Q: What does hybrid DFT (HSE06) give for a Si-for-Ge substitution (Si_Ge) (site 2 of 3) in CaGeO3 wollastonite (space group P-1) (1 out of 6)?
A: The unit cell dimension a is 7.284 Å, the length of lattice vector b is 7.522 Å, the c is 8.130 Å, the average bond length at the dopant site (4 nearest neighbors) is 1.632 Å and the ΔV/V (per-atom volumes) is -1.422 %.

Q: What does MACE-MPA-0 (machine-learned potential) give for HfTa2Zr3GaBi2 (space group Amm2)?
A: The formation enthalpy is -0.24 eV atom⁻¹.

Task: estimate the rev-vdW-DF2 result for a Br-for-Te substitution (Br_Te) in kotulskite (PdTe) (space group P63/mmc) (1 out of 24) (remark: doubtful).
Answer: electronic DOS in a window of about ±0.4 eV centered on the Fermi energy 0.465 states/eV per atom

Q: What does rSCAN give for IrAl3 (space group P63/mmc)?
A: The electronic DOS in a window of about ±0.4 eV centered on the Fermi energy is 0.196 states/eV per atom.